Calculated properties

formula & symmetry & case & theory & remark & result \\
\hline
monoclinic Co$_{3}$Ag$_{2}$Al$_{3}$ & C2, #5 & - & AM05 & - & DOS within ~0.4 eV of E$_{F}$ 0.946 states/eV per atom; spin polarisation near the Fermi level -55.26 %; highest spin moment of any atom 1.300 Bohr magnetons \\
KBS2 & R-3c & (11-20) surface, 7.8 Å film & PBEsol+D3(BJ) & - & ionization energy 3.70 eV \\
trigonal Zr$_{3}$Pt$_{2}$AuAl$_{3}$ & P31m, #157 & - & r2SCAN+SOC & - & DOS within ~0.4 eV of E$_{F}$ 0.479 states/eV per atom \\
tetragonal Sm$_{2}$SbO$_{2}$ (101) & I4/mmm, #139 & slab thickness = 3.7 Å & MACE-MPA-0 (machine-learned potential) & - & surface energy 0.70 J m-2 \\
monoclinic Mg$_{2}$Ir$_{3}$Zn$_{6}$ & C2/m, #12 & - & DFT-PBEsol & without LO-TO splitting & top zone-centre optical mode 318 cm⁻¹ \\
monoclinic Mg$_{6}$STe$_{3}$Se$_{2}$ & C2/m, #12 & - & DFT-r2SCAN & - & ΔE$_{f}$ -1.21 eV atom⁻¹ \\
hexagonal Mg$_{2}$RhSi & P6$_{3}$/mmc, #194 & neutral $\mathrm{Vac_{Mg}}$ defect, relative to the pure elements, supercell of 32 atoms & r2SCAN+D3(BJ)-ATM & - & defect formation energy 1.13 eV \\
trigonal Mo$_{7}$CrN$_{8}$ & P3m1, #156 & - & DFT (LDA) & - & DOS within ~0.4 eV of E$_{F}$ 0.423 states/eV per atom \\
rhombohedral FeCo$_{2}$NiSe$_{6}$ & R3, #146 & $\mathrm{Mg_{Co}}$ defect (site 2 of 2), 1 out of 6 & DFT-PBEsol & - & substitution energy E$_{sub}$ -0.78 eV \\
orthorhombic CoSn$_{4}$ (010) & Ccce, #68 & slab thickness = 23.0 Å & DFT (LDA) & doubtful: it includes the strain energy of another functional's geometry & surface energy 0.62 J m-2 \\
monoclinic Pd$_{3}$Ag$_{2}$Sn & C2/m, #12 & $\mathrm{Pt_{Pd}}$ defect (next to 6 Ag, 4 Pd and 2 Sn), 1 out of 18 & DFT-r2SCAN & - & DOS within ~0.4 eV of E$_{F}$ 0.282 states/eV per atom \\
orthorhombic Hg$_{4}$Sn$_{2}$SiGeAs$_{8}$ & Amm2, #38 & - & PET-MAD-S 1.6 (machine-learned potential) & - & isotropic shear modulus μ (Hill approximation) 25.20 GPa; Young's modulus (Voigt–Reuss–Hill average) 66.45 GPa; maximum zone-centre phonon frequency ω$_{max}$ of the modelled cell 364.1 cm⁻¹; E$_{mix}$ (ref. Hg$_{2}$SnSiAs$_{4}$ and Hg$_{2}$SnGeAs$_{4}$, both I$\bar{4}$2m) 0.644 meV per atom; Poisson's ratio (Hill) 0.318; longitudinal sound velocity v$_{l}$ (polycrystalline) 3.734 km s⁻¹ \\